DFT results

r2SCAN predicts that a Sn atom occupying a Ga lattice site (SnGa) in cubic Ir4In5Ga3 in P-43m (1/6 substitution) has a substitutional energy of 0.05 eV.

PBEsol predicts that a Sb atom occupying a Si lattice site (SbSi) (site 7 of 11) in trigonal SnSi11 in P3m1 (1/44 substitution) (remark: doubtful: it includes the strain energy of another functional's geometry) has a substitutional energy of 0.91 eV.

PET-OMat-S (machine-learned potential) predicts that a Ga atom occupying a Ge lattice site (GaGe) (site 3 of 9) in trigonal SnGe3 in P3m1 (1/27 substitution) has a substitutional energy of 0.06 eV.

PBE+D3(BJ) gives a Nb atom occupying a W lattice site (NbW) (site 4 of 4) in trigonal W4S5Se3 in P3m1 (1/12 substitution) a substitutional energy of -0.73 eV.

WC predicts that a S atom occupying a Cl lattice site (SCl) (6-fold site) in tetragonal MgAg6Cl8 in I4/mmm (1/16 substitution) (remark: doubtful: it includes the strain energy of another functional's geometry) has a substitutional energy of 1.33 eV.

PBE predicts that a Ta atom occupying a Zr lattice site (TaZr) in tetragonal Hf2ZrTiO8 in P-42m (1/4 substitution) (remark: doubtful: it includes the strain energy of another functional's geometry) has a substitutional energy of 2.97 eV.

r2SCAN gives a Mo atom occupying a Ta lattice site (MoTa) in hexagonal Ba4Ta2O9 in P63/m (1/4 substitution) a substitutional energy of 3.98 eV.

MACE-MPA-0 (machine-learned potential) predicts that a vanadium atom occupying a Nb lattice site (site 2 of 2) in orthorhombic TaNb3Al12 in Pmmm (1/6 substitution) has a substitutional energy of 0.75 eV.

PET-OMat-S (machine-learned potential) predicts that a Cl atom occupying a Se lattice site (ClSe) in rhombohedral Zn2SeTe in R3m (1/7 substitution) has a substitutional energy of 0.32 eV.

revPBE gives a P atom occupying a S lattice site (PS) (5-fold site) in tetragonal Ba2CuHgS4 in P4/mmm (1/16 substitution) (remark: doubtful: it includes the strain energy of another functional's geometry) a substitutional energy of 2.10 eV.

r2SCAN gives an Al atom occupying a Cd lattice site (AlCd) in cubic Nb2Cd3P4 in P-43m (1/12 substitution) a substitutional energy of -1.01 eV.

r2SCAN predicts that a Nb atom occupying a Se lattice site (NbSe) in glaserite-type K3NaSe2O8 (1/6 substitution) (remark: doubtful) has a substitutional energy of -3.78 eV.

PBEsol gives a Sb atom occupying a Ge lattice site (SbGe) (site 2 of 3) in monoclinic Si5C2Ge3 in Cm (1/9 substitution) a substitutional energy of 1.13 eV.

PBEsol predicts that an Al atom occupying a Sn lattice site (AlSn) in trigonal SnSi3 in P3m1 (1/9 substitution) has a substitutional energy of -0.09 eV.

r2SCAN gives a Zn atom occupying an Al lattice site (ZnAl) in fluorite-type Al2Cu (1/16 substitution) (remark: doubtful) a substitutional energy of 0.54 eV.

PBEsol+D3(BJ) predicts that a Hg atom occupying an Al lattice site (HgAl) in trigonal Ga3AlAs4 in P3m1 (1/4 substitution) (remark: doubtful: it includes the strain energy of another functional's geometry) has a substitutional energy of 1.76 eV.

LDA gives a Pb atom occupying an Al lattice site (PbAl) in cubic Al4As3P in P-43m (1/16 substitution) (remark: doubtful: it includes the strain energy of another functional's geometry) a substitutional energy of 2.24 eV.

PBEsol predicts that a Br atom occupying a Se lattice site (BrSe) in rhombohedral Sn2S3Se in R-3m (1/4 substitution) has a substitutional energy of -0.42 eV.

PBEsol gives a Mg atom occupying a Zn lattice site (MgZn) in beta′-CuZn (1/16 substitution) a substitutional energy of 0.08 eV.

MACE-MPA-0 (machine-learned potential) predicts that a Bi atom occupying a Hf lattice site (BiHf) (8-fold site) in orthorhombic Hf3TiO8 in Fmm2 (1/6 substitution) has a substitutional energy of 8.08 eV.

r²SCAN+D3(BJ) predicts that F substituting for O (next to 2 Ti) in Ba2TiNbO6 in Cmmm (1 in 18) (remark: doubtful: it includes the strain energy of another functional's geometry) has a substitutional energy of -0.29 eV.

SevenNet-l3i5 (machine-learned potential) gives an In atom occupying a Ta lattice site (InTa) in rhombohedral W2CTa in R-3m (1/7 substitution) a substitutional energy of 0.99 eV.

r2SCAN predicts that Ga substituting for Sn in SnSi7 in R3 (1 in 4) has a substitutional energy of -0.24 eV.

r2SCAN gives a F atom occupying a Cl lattice site (FCl) in monoclinic KO3Cl (1/8 substitution) a substitutional energy of 3.55 eV.

LDA gives an Y atom occupying an In lattice site (YIn) in trigonal InGaAl2N4 in P3m1 (1/4 substitution) (remark: doubtful: it includes the strain energy of another functional's geometry) a substitutional energy of -2.68 eV.

PET-MAD-S 1.6 (machine-learned potential) predicts that a vanadium atom occupying a W lattice site (next to 2 Ge and 8 Si) in orthorhombic W2MoGe2Si4 in Fmm2 (1/6 substitution) has a substitutional energy of -0.34 eV.

AM05 gives a Hg atom occupying an Al lattice site (HgAl) in monoclinic CuAlSi2O6 in C2/c (1/4 substitution) (remark: doubtful: it includes the strain energy of another functional's geometry) a substitutional energy of 6.13 eV.

r²SCAN+rVV10 predicts that a La atom occupying a Sr lattice site (LaSr) in SrC2-I (1/8 substitution) has a substitutional energy of -0.32 eV.

LDA predicts that a Ga atom occupying an In lattice site (GaIn) in CuAu-I AlInAs2 (1/8 substitution) (remark: doubtful: it includes the strain energy of another functional's geometry) has a substitutional energy of -0.21 eV.

rev-vdW-DF2 predicts that a Sn atom occupying a Cr lattice site (SnCr) in orthorhombic InCrO2Cl2 in Pmm2 (1/4 substitution) has a substitutional energy of 1.00 eV.

SevenNet-l3i5 (machine-learned potential) gives a N atom occupying an O lattice site (NO) in MgO (1/27 substitution) a substitutional energy of 5.18 eV.

PET-OMat-S (machine-learned potential) predicts that a Mg atom occupying a Ga lattice site (MgGa) in GaN (1/18 substitution) has a substitutional energy of 0.28 eV.